the study of a defect (r2SCAN, against HSE06's band edges, with one trapped carrier's self-interaction removed) run on orthorhombic Ti3W2O12 (Pbcn), point defect K_i finished: defect formation energy E_f (EF at midgap, most favorable chemical potentials) = -0.30 eV, interstitial E_f at EF = Eg/2 (elemental chemical potential) = -3.49 eV
r2SCANh run on tetragonal ordered Cu2Cd0.875Zn0.125SnS4 (I-42m) finished: ΔHf = -0.6 eV atom⁻¹